Calculations on AlSnN [P-3m1] with r2SCAN+rVV10 yield a V/N of 16.6 Å3/atom.